Computed values

Crystal  Case  Functional  Calculated band gap [eV]  experiment
diamond (C)  biaxially strained by +1.5% in the (110) plane  HSE06  5.19  unstrained C (diamond, Fd-3m): band gap = 5.45 eV